First-principles data

Nb4Ta2C3 (C2/m) by PET-OMAD-S (machine-learned potential) → VRH shear modulus G 78.37 GPa, Hill Young's modulus EH 208.0 GPa, ν (Hill average) 0.327, vL (polycrystal) 5.436 km/s, shear sound speed (polycrystalline) 2.755 km/s, Debye temperature ΘD from the average sound velocity 383.8 K
chromium(III) tantalate (I41md) by CHGNet 0.3.0 (machine-learned potential) → V/N 11 A^3/atom
Cu2 Ge1 Hf1 O4 (P-3m1) by MACE-MPA-0 (machine-learned potential) → elastic stiffness c44 13.51 GPa
zinc silicon nitride (R3m) by PET-OMat-S+D3(BJ) (machine-learned potential) (remark: without LO-TO splitting) → highest phonon wavenumber at q = 0 (without LO–TO splitting) 1010 1/cm
Al3 Au1 La1 (I4mm) by r2SCAN → V/N 21 A^3/atom
Al3 As1 N1 P1 (P3m1), +1% biaxial strain parallel to (0001) by LDA → E_strain 2.065 meV per atom, average in-plane stress (σxx + σyy)/2 (tensile > 0) 1.904 GPa
Al1 In3 N4 (Pm), -1.5% biaxial strain parallel to (100) by r2SCAN → calculated direct gap Eg,dir 0.722 eV
iridium (Fd-3m) by PBEsol → theoretical density 21.05 g/cm3, average nearest-neighbour interatomic distance 2.669 Å, cell parameter a 7.139 Å, mean first-shell distance ⟨R⟩ for the Ir site 2.792 Å; vs experiment: Ir (fcc, Fm-3m): density = 22420 kg/m³ (290 K)
GaAl2N3 (P63mc) by PET-MAD-S 1.6 (machine-learned potential) → V/N 11 A^3/atom
As1 In2 P1 (P-4m2), +0.8% biaxial strain parallel to (110) by PET-MAD-S 1.6+D3(BJ) (machine-learned potential) → E_strain 0.726 meV per atom, average in-plane stress (σxx + σyy)/2 (tensile > 0) 0.555 GPa
Au1 Co1 Cu2 Sn4 (P3m1) by revTPSS → density of states within about 0.2 eV of the Fermi energy 0.387 states/eV per atom
C2 Ta1 W1 (P4/mmm), +1.2% biaxial strain parallel to (001) by SevenNet-l3i5 (machine-learned potential) → E_strain 5.638 meV per atom, average in-plane stress (σxx + σyy)/2 (tensile > 0) 6.684 GPa